Simulation summary

Ir(111) on Li3PO4(110) (lithiophosphate structure); r2SCAN+rVV10 with HSE06 band edges; Schottky barrier to the conduction band: 4.99 eV
tetragonal PaAs2(101)/rhombohedral La2GeI2(0001) interface; r2SCAN+rVV10 with HSE06 band edges (remark: this method failed a lab check: a barrier's change between two metals on one substrate); Schottky barrier to the conduction band: 0.07 eV; Schottky barrier to the valence band: 0.57 eV
SiO0.8N0.8 on top of single-layer WS2; r2SCAN with hybrid band edges (remark: a learned potential made the glass; this method failed its lab check); conduction band offset (insulator minus the semiconductor): 2.392 eV; valence band offset (barrier for holes from the semiconductor into the insulator): 1.946 eV
RhSi/Ge(111) stack; r2SCAN with HSE06 band edges; Schottky barrier to the conduction band: 0.73 eV; Schottky barrier to the valence band: -0.08 eV
Co(0001) on SiO2(100) (rutile structure); r2SCAN+rVV10 with HSE06 band edges; Schottky barrier to the conduction band: 3.81 eV
Pt(111) on Li2O(111) (antifluorite structure); r2SCAN+rVV10 with HSE06 band edges; Schottky barrier to the conduction band: 5.47 eV
V3Sn/3C-SiC(100) stack; r2SCAN with HSE06 band edges (remark: this method failed its lab check); Schottky barrier to the conduction band: 0.27 eV; Schottky barrier to the valence band: 1.95 eV
tetragonal TiAl(101)/SnSe(100) [Pnma] interface; r2SCAN+rVV10 with HSE06 band edges (remark: this method failed a lab check: a barrier's change between two metals on one substrate); Schottky barrier to the conduction band: 0.50 eV; Schottky barrier to the valence band: 0.48 eV